Calculations on a Ga atom (bonded to 4 O at 1.87 to 1.92 Å) in amorphous InGaZnO4 cooled from the melt at 270 K/ps (defect-free, melt-quenched sample 2) with r2SCAN with semicore states (remark: such values missed their lab check; a learned potential made the glass) yield a ⁷¹Ga quadrupole coupling C_Q (eQV_zz/h) of 13.5 MHz.

With LAK on r2SCAN geometries, we obtain for a Ga atom (bonded to 5 O and 1 H; to 5 O without the defect; 1.78 Å from the defect) at interstitial H (charge -1; as H on metal; nearest metals Zn at 1.6 Å, Ga at 1.8 Å, In at 3.0 Å, Zn at 3.5 Å and In at 3.5 Å) in a-InGaZnO (In:Ga:Zn = 2:1:2) (remark: such values missed their lab check; a learned potential made the glass; usually not the lowest form at this charge; includes a lasting rearrangement of the glass; the sign means little, as η is near 1) a ⁷¹Ga quadrupole coupling C_Q (eQV_zz/h) of 9.2 MHz.

Calculations on a Ga atom (bonded to 5 O; 2.42 Å from the defect) at interstitial H (charge -1; as a hydroxyl; nearest metals Ga at 2.4 Å, In at 2.6 Å, In at 2.6 Å, Ga at 2.8 Å and In at 2.9 Å) in amorphous In-Ga-O with In:Ga = 2:1 with LAK on r2SCAN geometries (remark: such values missed their lab check; a learned potential made the glass; metals trap two of the electrons, and in HSE06 such forms are almost never as stable as charge +1) yield a ⁷¹Ga quadrupole coupling C_Q (eQV_zz/h) of -5.6 MHz.

Calculations on a Ga atom (bonded to 5 O at 1.86 to 2.09 Å) in amorphous In-Ga-Zn oxide (In:Ga:Zn = 2:1:1) (defect-free, quenched sample 7) with r2SCAN with semicore states (remark: such values missed their lab check; a learned potential made the glass) yield a ⁷¹Ga quadrupole coupling C_Q (eQV_zz/h) of -18.9 MHz.

With HSE06 on r2SCAN geometries, we obtain for a Ga atom (bonded to 4 O at 1.81 to 1.90 Å) in a-InGaZnO (In:Ga:Zn = 2:2:1) (defect-free, melt-quenched sample 5) (remark: such values missed their lab check; a learned potential made the glass; the sign means little, as η is near 1) a ⁷¹Ga quadrupole coupling C_Q (eQV_zz/h) of 22.4 MHz.

Calculations on a Ga atom (bonded to 4 O at 1.84 to 1.89 Å) (the higher in coupling of 2 such) in a-InGaZnO (In:Ga:Zn = 1:4:1) (defect-free, melt-quenched sample 2) with DFT-r2SCAN (remark: such values missed their lab check; a learned potential made the glass) yield a ⁷¹Ga quadrupole coupling C_Q (eQV_zz/h) of -15.3 MHz and an asymmetry parameter η of the electric field gradient tensor of 0.40.

Calculations on a Ga atom (bonded to 5 O; to 4 O without the defect; 2.67 Å from the defect) at an O vacancy (charge 0; the missing O was bonded to 3 Ga; nearest metals Ga at 1.4 Å, Ga at 1.5 Å, Ga at 2.3 Å, Ga at 2.7 Å and Ga at 3.4 Å) in amorphous In-Ga-O with In:Ga = 1:5 with DFT-r2SCAN (remark: such values missed their lab check; a learned potential made the glass; includes a lasting rearrangement of the glass) yield a ⁷¹Ga quadrupole coupling C_Q (eQV_zz/h) of 20.3 MHz and an asymmetry parameter η of the electric field gradient tensor of 0.73.

Calculations on a Ga atom (bonded to 5 O at 1.84 to 2.16 Å) in amorphous In-Ga-O with In:Ga = 3:1 (defect-free, melt-quenched sample 4) with r2SCAN with semicore states (remark: such values missed their lab check; a learned potential made the glass) yield a ⁷¹Ga quadrupole coupling C_Q (eQV_zz/h) of -22.7 MHz.